[r2SCAN+U] MnVO4 in Pc, No. 7: total magnetic moment per atom = 0.67 μB/atom
[r2SCAN+rVV10] Eu3Ge5 in P-62m, No. 189: mean atomic volume = 23.9 Å³/atom
[r2SCAN+rVV10 with independent particles and HSE06's gap, where absorption reaches 1 per μm] CsLuHf2O6 in Immm, gap: HSE06, wavelength: 589, thickness: 500 (remark: by direct transitions alone, 0.27 eV above the indirect gap): photon energy at which the absorption coefficient reaches 1 μm⁻¹ = 6.36 eV
[r2SCAN+U] CsK2MnO4 in I-42m, No. 121: ρ = 3.47 g cm⁻³